{"compound": "(100)-oriented 180° domain boundary in polar orthorhombic HfO2, space group Pca2_1", "system": "half-unit-cell shift of the polar layers, tetragonal pattern preserved, -1% biaxial strain transverse to the polar axis", "method": "r2SCAN+rVV10", "average bond length of Hf in the domain interior [Å]": 2.134, "Hf mean bond length (domain wall) [Å]": 2.142, "mean Hf bond length at the transition state for domain-wall motion [Å]": 2.145}